KSb2 (C2/m), (010) surface, 6.3 Å film
functional: HSE06@PBE
calculated direct gap Eg,dir: 0.231 eV